DFT results

Within r²SCAN with hybrid band edges, a-Ga₀.₆Ti₀.₄O₁.₇/4H-SiC (remark: a learned potential made the glass) is found to have a hole injection barrier of 2.582 eV.